{"formula": "PtNi5", "sg": "Cmmm, #65", "case": "[001] axis strained uniaxially by -2%", "xc": "DFT-PBE", "net moment [μB/atom]": 0.59}
{"formula": "MnAs2O6", "sg": "P-31m", "xc": "DFT-r2SCAN", "net moment [μB/atom]": 0.56}
{"formula": "Hf3FeAl2C", "sg": "Fd-3m, #227", "xc": "DFT-PBE", "net moment [μB/atom]": 0.02}
{"formula": "SbVS4", "sg": "P6_3/mmc, #194", "case": "with the lattice vectors of SbVSe4", "xc": "PBE+D3(BJ)", "net moment [μB/atom]": 0.16}